DFT results

AlBN2 (#156), at p = 10 GPa
functional: DFT (PBE)
V/N: 8.0 Å³/atom

CNZr2 (#123)
functional: DFT (PBE)
density of states within about 0.2 eV of the Fermi energy: 0.249 states/eV per atom
average electron speed at the Fermi level: 8.074 10⁵ m/s

InN3Sc2 (#164)
functional: DFT-LDA
V/N: 11.4 Å³/atom

CSiZr2 (#166), at p = 2 GPa
functional: PBE+rVV10L
V/N: 15.9 Å³/atom